At the GGA-PBE level, the (001) ZrSi2-type HfSi₂ surface (7.3 Å thick film) shows a mean distance to the nearest neighbour of 2.523 Å, a distance between the film's outermost nuclei of 5.739 Å and a shortest distance between two atoms of 2.386 Å.

At the PBEsol+D3(BJ) level, the (010) ordered Ge₀.₅Si₀.₅O₂ surface (Cmmm, No. 65) (6.1 Å thick film) (remark: doubtful: it includes the strain energy of another functional's geometry) shows a surface energy of 1.36 J/m².